DFT results

formula  space group  system  theory  result
CuPt-ordered In$_{0.5}$Ga$_{0.5}$P  #160  gap: HSE06, wavelength: 589, thickness: 500  r²SCAN with independent particles and HSE06's gap  polarization-dependent absorption edge shift 0.18 eV; optical absorption coefficient α at 589 nm 1.75 per μm; maximum theoretical power conversion efficiency (PCE) of a solar absorber layer 500 nm thick 22.6 %; ε$_∞$ (IPA) 8.88
Ti$_3$ON  #161  -  r²SCAN+rVV10  E$_{form}$ -2.02 eV per atom